PBEsol ΔSCF on r²SCAN+rVV10 geometries predicts that a surface O atom (bonded to Si, and to Ga of the adsorbate; 0.3 Å below the adsorbate-free surface's top heavy atom) beside the adsorbed product of the step O-GaEt2* → O-Ga(CH2CH2)* + C2H6 (earlier: GaEt3 binds at O-H and loses Et as C2H6) on α-cristobalite SiO$_2$(101) surface with 4.9 single silanol groups per nm² (0.61 nm⁻² coverage) (remark: its lab check passed, but had no case like this; the product may have lower forms) has an O 1s binding energy (referenced to the vacuum level of the adsorbate-free surface, calibrated to one measured line) of 536.86 eV and an O 1s core-level shift with respect to the substrate line of -1.08 eV.

PBEsol ΔSCF on r²SCAN+rVV10 geometries gives a surface O atom (bonded to 2 Hf, and to C of the adsorbate; level with the adsorbate-free surface's top heavy atom) beside intact adsorbed hexafluorobutadiene on bare (001) surface of monoclinic HfO$_2$ (0.95 nm⁻² coverage) (remark: its lab check passed, but had no case like this; the surface is metastable, as it has a lower form; at best metastable, as a reacted form is lower; a bond of the surface opens) an O 1s binding energy (referenced to the vacuum level of the adsorbate-free surface, calibrated to one measured line) of 538.28 eV and an O 1s core-level shift with respect to the substrate line of 2.09 eV.